The complex formed by La at the Hf position and La at the Hf position in ferroelectric orthorhombic hafnium dioxide (charge -1, spin 1/2, about C1 symmetry, nucleus: Hf with 7 O at 2.10 to 2.15 Å, 2.13 Å from the atom with the most spin) was studied in DD-PBE0 on HSE06 geometries (remark: this charge is never the stable one; the defect's images may have set the spin's place; the electron may be partly the host's own; the isotropic part lacks core polarization), where its Hf-177 isotropic HFCC equals -14.6 MHz and its axial part (A∥ − A_iso)/2 of the ¹⁷⁷Hf hyperfine tensor equals -0.46 MHz.